Crystal; Space group; System; Functional; Remark; Result
Mg2PdSn2; -; (101) film, about 9 Å thick (on the ordered crystal's own axes), with Cd for the outermost Mg; DFT (PBEsol); -; electron work function 4.03 eV
Zn₂NiCo; Fm3̄m, No. 225; point defect Fe_Ni, 1 of 8 replaced; r2SCAN meta-GGA; -; "electronic density of states near the Fermi level (within about 0.4 eV) 0.608 states/eV per atom; spin polarization around the Fermi energy -31.40 %; net spin magnetisation per cell 12.71 Bohr magnetons; maximum site-projected spin moment 2.871 Bohr magnetons"
Ag₃PdLa₄(110) surface; P4/mmm, No. 123; 7.9 Å thick film; AM05; doubtful: it includes the strain energy of another functional's geometry; γ_surf 0.95 J m⁻²
BiSc₂Se(101̄0) surface; R3̄m, No. 166; 4.6 Å thick film; r²SCAN+D3(BJ); -; electronic density of states near the Fermi level (within about 0.2 eV) 0.486 states/eV per atom
ordered GaTe₀.₅S₀.₅; -; neutral point defect V_Ga (next to 1 Ga, 2 S and 1 Te) in a sheet, 32-atom host supercell; r²SCAN+D3(BJ)-ATM; -; "net spin magnetisation per cell 1 Bohr magnetons; maximum site-projected spin moment 0.074 Bohr magnetons"
MnY₂S₄; I4₁/amd, No. 141; point defect La_Y, 1 of 8 replaced; DFT (PBEsol); -; "theoretical max. energy gap near EF 0.639 eV; theoretical E_gap (HOMO-LUMO) 0.639 eV"
AlTaHf₂C₃; R3m, No. 160; neutral point defect V_Hf (site 2 of 2), 28-atom host supercell; optB86b-vdW; -; electronic density of states near the Fermi level (within about 0.4 eV) 0.418 states/eV per atom
MgCoGa2; -; (010) film, about 7 Å thick (on the ordered crystal's own axes); TM; -; electron work function 4.41 eV
CaGe₂O₅; P1̄, No. 2; point defect Re_Ge (site 1 of 3), 1 of 8 replaced; r²SCAN+D3(BJ)-ATM; doubtful; theoretical max. energy gap near EF 1.669 eV
Al₂SeSTe; Cc, No. 9; -; HSE06 hybrid DFT; -; V/N 27.2 Å³/atom
ZnKP; -; slab cut parallel to the (112̄0) plane, ≈8-Å-thick layer; N12; -; electron affinity (EA) 2.06 eV
ordered HfS₁.₅Se₀.₅; Pm, No. 6; ultrathin sheet, 1 ML; optB88-vdW; doubtful; effective mass of electrons 0.41 m₀